DFT results

1. O in Fmmm: r2SCAN+rVV10 shifted to the HSE06 gap RI (long-wavelength limit) 1.55, clamped-ion dielectric permittivity ε(∞) 2.39, refractive index n (λ = 589 nm) 1.58, long-wavelength Δn 0.255, birefringence at 589 nm 0.245, Abbe number 21; vs experiment: O2 (solid): refractive index 1.25 (4 K)
2. TiCr2Te6 in C2/m: r2SCAN+rVV10 local magnetic moment on Cr 2.97 Bohr magnetons, local magnetic moment on Ti 0.08 Bohr magnetons
3. AlSc6As2 in P-62m: DFT (r2SCAN) imaginary dielectric function ε2 (interband only) at 3 eV 9.4, imaginary dielectric function ε2 (interband only) at 5 eV 8.4
4. AuAg2La3 in Cmmm: DFT (r2SCAN) closest La–Au contact distance 3.22 Å, closest La–Ag contact distance 3.26 Å
5. Al2Pt2Ba in P21/c: DFT (r2SCAN) average QTAIM atomic volume of Ba 27.2 Å^3, average QTAIM atomic volume of Pt 34.6 Å^3, average QTAIM atomic volume of Al 9.0 Å^3
6. Ba8SbP3I4 in R-3m: r2SCAN+rVV10 E above hull 11 meV atom⁻¹, E_coh 4.01 eV per atom, mass density 4.58 g/cc, ΔHf (incl. SOC) -1.683 eV per atom
7. Cs2VIBr5 in I4mm: r2SCAN+U+rVV10 energy separation between the spin-up and spin-down valence band maxima 0.01 eV, opposite-spin CBM relative to the overall CBM 0.99 eV
8. Cr2TbSi2 in I4/mmm: DFT (r2SCAN) (remark: metallic, and in good metals electrons carry most of the heat) bulk/shear modulus ratio 1.43, longitudinal wave velocity 5.62 km/s, speed of sound (transverse waves) 3.38 km/s, mean sound velocity vm 3.74 km/s, θD 433 K, κph,min 1.0 W/m-K
9. In2Rh2Y in P21/m: DFT (r2SCAN) bare intraband plasma frequency ħω_p 3.57 eV, minimum unscreened plasma energy over polarizations 2.71 eV, energy of the lowest-lying plasmon 11.97 eV, Q_LSP (−ε′/ε″) at 633 nm 0.14, opaque-surface solar absorptance α_sol 44 %, daylight transmittance of a 10 nm film 31 %
10. C16H17NO6 in P-1: r2SCAN+rVV10 closest C–H contact distance 1.08 Å, closest C–O contact distance 1.21 Å, closest O–N contact distance 1.23 Å, shortest C–C distance 1.33 Å
11. U2YN2S3 in I4/mmm: DFT (r2SCAN) V/N 19.2 Å3/atom
12. Pd2Zn2In in P4/mbm: DFT (r2SCAN) imaginary dielectric function ε2 (interband only) at 3 eV 9.5, imaginary dielectric function ε2 (interband only) at 5 eV 5.9